First-principles data

Si(100)-(2×1) with one NH₂ and one H on each dimer (NH₂ all on the same side of the row) and adsorbed CHF₃, undissociated, 0.85 molecules/nm²
functional: ωB97M-V//r2SCAN+rVV10
remark: not checked against measurements
adsorbate binding energy Eb (more negative = stronger binding): -0.28 eV

Mo(CO)6 adsorbed on amorphous SiO2 with 2.1 OSiMe3 and 2.1 OH per nm², coverage 0.69 per nm², intact
functional: HSE06-D3//r2SCAN+rVV10
remark: not checked against measurements; one small patch, and a learned potential made the glass; the surface is metastable, as it has a lower form
adsorbate binding energy Eb (more negative = stronger binding): -0.76 eV

MeSH adsorbed on hydroxylated α-Al2O3(0001), with 15.3 bridging OH per nm², undissociated, 0.73 molecules/nm²
functional: r2SCAN+rVV10
remark: not checked against measurements
adsorbate binding energy Eb (more negative = stronger binding): -0.49 eV

XeF2 adsorbed on Ge(100)-(2×1), with one H on each dimer atom, coverage 0.78 per nm², intact
functional: rev-vdW-DF2//r2SCAN+rVV10
remark: not checked against measurements; at best metastable, as a reacted form is lower in r2SCAN+rVV10
adsorbate binding energy Eb (more negative = stronger binding): -0.18 eV

PhSH adsorbed on amorphous HfO2 with 6.7 OH per nm², undissociated, 0.84 molecules/nm²
functional: HSE06-D3//r2SCAN+rVV10
remark: not checked against measurements; one small patch, and a learned potential made the glass
adsorbate binding energy Eb (more negative = stronger binding): -1.26 eV

SO₂/β-Si₃N₄(0001) with 6.0 NH₂ and 6.0 NH per nm², undissociated, 0.67 molecules/nm²
functional: r2SCAN+rVV10
remark: not checked against measurements
adsorbate binding energy Eb (more negative = stronger binding): -0.68 eV

BuSH adsorbed on bare Mo(110), undissociated, 0.89 molecules/nm²
functional: r2SCAN+rVV10
remark: this method missed its lab check; at best metastable, as a reacted form is lower in r2SCAN+rVV10
adsorbate binding energy Eb (more negative = stronger binding): -2.05 eV

RuCpEt(CO)2 adsorbed on Ru(0001), with a quarter layer of O in hcp hollows (2×2), coverage 0.99 per nm², intact
functional: vdW-DF2
remark: not checked against measurements; at best metastable, as a reacted form is lower in r2SCAN+rVV10
adsorbate binding energy Eb (more negative = stronger binding): -0.60 eV